Calculated properties

crystal & space group & theory & remark & formation energy [eV per atom] \\
\hline
RhPoBr & C2/m & rVV10 & - & -0.44 \\
Pb5SSe2Te2 & Imm2 & HSE06 hybrid DFT & doubtful: it includes the strain energy of another functional's geometry & -0.51 \\